formula & space group & functional & hole mass (harmonic mean over directions) [m_e] \\
\hline
monoclinic CoS$_2$Cl$_2$ & C2/m & r²SCAN & 0.995 \\